We ran DFT (r2SCAN) on H interstitial in amorphous In-Ga-O (In:Ga = 1:2) (q = +1, hydroxyl site: O coordinated by In (2.22 Å), In (2.24 Å), In (2.35 Å), next O 1.84 Å away from H) (remark: a learned potential made the glass; this method's wavenumbers just missed their lab check) and found that its O-H stretching mode frequency (harmonic) is 3355 cm-1, its O-H bond length is 0.984 angstrom and its net atomic charge of H from Bader analysis is 0.60 e.
We ran DFT (r2SCAN) on H interstitial in amorphous In-Zn-O (In:Zn = 5:1) (net charge -1, hydroxide with Zn–O = 2.01 and 2.30 Å, In–O = 2.08 Å, shortest noncovalent H···O distance 1.56 Å) (remark: a learned potential made the glass; this method's wavenumbers just missed their lab check) and found that its O-H stretching mode frequency (harmonic) is 2926 cm-1, its O-H bond length is 1.000 angstrom and its net atomic charge of H from Bader analysis is 0.62 e.
We ran DFT (r2SCAN) on interstitial H in amorphous In-Ga-Zn oxide (In:Ga:Zn = 2:1:3) (charge -1, as a hydroxyl whose O is bonded to Zn at 2.03 Å, Zn at 2.08 Å, Zn at 2.09 Å, Zn at 2.20 Å, with the next O 1.34 Å from H) (remark: a learned potential made the glass; this method's wavenumbers just missed their lab check) and found that its O-H stretching mode frequency (harmonic) is 1948 cm-1, its O-H bond length is 1.059 angstrom and its net atomic charge of H from Bader analysis is 0.62 e.
We ran DFT (r2SCAN) on interstitial H in amorphous InGaZnO4 of low density (5.24 g/cm³) (charge -1, as a hydroxyl whose O is bonded to Zn at 1.95 Å, In at 2.19 Å, with the next O 2.64 Å from H) (remark: a learned potential made the glass; this method's wavenumbers just missed their lab check) and found that its O-H stretching mode frequency (harmonic) is 3782 cm-1, its O-H bond length is 0.963 angstrom and its net atomic charge of H from Bader analysis is 0.56 e.
We ran DFT (r2SCAN) on interstitial H in amorphous Ga-Zn oxide (Ga:Zn = 2:1) (charge +1, as a hydroxyl whose O is bonded to Zn at 1.89 Å, Zn at 1.89 Å, with the next O 1.65 Å from H) (remark: a learned potential made the glass; this method's wavenumbers just missed their lab check) and found that its O-H stretching mode frequency (harmonic) is 3137 cm-1, its O-H bond length is 0.992 angstrom and its net atomic charge of H from Bader analysis is 0.62 e.
When interstitial H in amorphous In-Ga-Zn oxide (In:Ga:Zn = 1:3:6) (charge +1, as a hydroxyl whose O is bonded to Zn at 2.04 Å, Zn at 2.09 Å, In at 2.15 Å, with the next O 1.52 Å from H) is calculated with DFT (r2SCAN) (remark: a learned potential made the glass; this method's wavenumbers just missed their lab check), the O-H stretching mode frequency (harmonic) is 2503 cm-1, the O-H bond length is 1.028 angstrom and the net atomic charge of H from Bader analysis is 0.64 e.
We ran DFT (r2SCAN) on hydrogen interstitial defect in amorphous In-Ga-Sn oxide of metal composition In:Ga:Sn = 4:1:1 (-1 charge, hydroxyl H on an O linked to Ga at 1.98 Å and In at 2.24, 2.40 Å, next O at 1.47 Å from H) (remark: a learned potential made the glass; this method's wavenumbers just missed their lab check) and found that its O-H stretching mode frequency (harmonic) is 2255 cm-1, its O-H bond length is 1.043 angstrom and its net atomic charge of H from Bader analysis is 0.62 e.
We ran DFT (r2SCAN) on H interstitial in amorphous Ga-Zn-O (Ga:Zn = 1:5) (q = +1, hydroxyl site: O coordinated by Zn (2.01 Å), Zn (2.01 Å), Zn (2.04 Å), next O 1.9 Å away from H) (remark: a learned potential made the glass; this method's wavenumbers just missed their lab check) and found that its O-H stretching mode frequency (harmonic) is 3485 cm-1, its O-H bond length is 0.977 angstrom and its net atomic charge of H from Bader analysis is 0.60 e.
We ran DFT (r2SCAN) on hydrogen interstitial defect in amorphous In-Ga-Zn oxide of metal composition In:Ga:Zn = 2:1:1 (q = +1, hydroxyl site: O coordinated by In (2.20 Å), In (2.27 Å), In (2.42 Å), next O 2.39 Å away from H) (remark: a learned potential made the glass; this method's wavenumbers just missed their lab check) and found that its O-H stretching mode frequency (harmonic) is 3682 cm-1, its O-H bond length is 0.970 angstrom and its net atomic charge of H from Bader analysis is 0.57 e.
When interstitial H in amorphous Ga-Zn oxide (Ga:Zn = 1:2) (charge -1, as a hydroxyl whose O is bonded to Ga at 1.87 Å, Zn at 2.03 Å, with the next O 1.87 Å from H) is calculated with DFT (r2SCAN) (remark: a learned potential made the glass; this method's wavenumbers just missed their lab check), the O-H stretching mode frequency (harmonic) is 3520 cm-1, the O-H bond length is 0.976 angstrom and the net atomic charge of H from Bader analysis is 0.60 e.
We ran DFT (r2SCAN) on hydrogen interstitial defect in amorphous In-Ga-Zn oxide of metal composition In:Ga:Zn = 5:1:6 (+1 charge, hydroxyl H on an O linked to Zn at 2.05 Å and In at 2.18, 2.22 Å, next O at 1.52 Å from H) (remark: a learned potential made the glass; this method's wavenumbers just missed their lab check) and found that its O-H stretching mode frequency (harmonic) is 2604 cm-1, its O-H bond length is 1.020 angstrom and its net atomic charge of H from Bader analysis is 0.60 e.
When a-In$_{2}$O$_{3}$ with interstitial H (q = -1, hydroxyl site: O coordinated by In (2.16 Å), In (2.43 Å), In (2.44 Å), next O 2.04 Å away from H) is calculated with DFT (r2SCAN) (remark: a learned potential made the glass; this method's wavenumbers just missed their lab check), the O-H stretching mode frequency (harmonic) is 3483 cm-1, the O-H bond length is 0.978 angstrom and the net atomic charge of H from Bader analysis is 0.59 e.
When H interstitial in amorphous In-Ga-O (In:Ga = 1:5) (charge state -1, H forms a hydroxyl on an O with two Ga neighbours (1.91, 2.03 Å), nearest other O 1.54 Å from H) is calculated with DFT (r2SCAN) (remark: a learned potential made the glass; this method's wavenumbers just missed their lab check), the O-H stretching mode frequency (harmonic) is 2890 cm-1, the O-H bond length is 1.005 angstrom and the net atomic charge of H from Bader analysis is 0.64 e.
When a-Ga$_{2}$O$_{3}$ with interstitial H (charge state +1, H forms a hydroxyl on an O with two Ga neighbours (1.88, 1.96 Å), nearest other O 1.87 Å from H) is calculated with DFT (r2SCAN) (remark: a learned potential made the glass; this method's wavenumbers just missed their lab check), the O-H stretching mode frequency (harmonic) is 3393 cm-1, the O-H bond length is 0.982 angstrom and the net atomic charge of H from Bader analysis is 0.63 e.
We ran DFT (r2SCAN) on H interstitial in amorphous Ga-Zn-O (Ga:Zn = 5:1) (charge state +1, H forms a hydroxyl on an O with two Ga neighbours (1.90, 1.90 Å), nearest other O 2.42 Å from H) (remark: a learned potential made the glass; this method's wavenumbers just missed their lab check) and found that its O-H stretching mode frequency (harmonic) is 3692 cm-1, its O-H bond length is 0.969 angstrom and its net atomic charge of H from Bader analysis is 0.63 e.
When hydrogen interstitial defect in amorphous In-Ga-Zn oxide of metal composition In:Ga:Zn = 1:1:4 (in charge state +1, bonded as H–O(Zn)2(In) with O–Zn 2.01, 2.09 Å and O–In 2.21 Å, next O 2.07 Å from H) is calculated with DFT (r2SCAN) (remark: a learned potential made the glass; this method's wavenumbers just missed their lab check), the O-H stretching mode frequency (harmonic) is 3584 cm-1, the O-H bond length is 0.974 angstrom and the net atomic charge of H from Bader analysis is 0.59 e.